First-principles data

Q: What does r2SCAN give for GaBF4 (I-42m)?
A: The shortest B–F bond length is 1.40 Å and the shortest Ga–F bond length is 2.68 Å.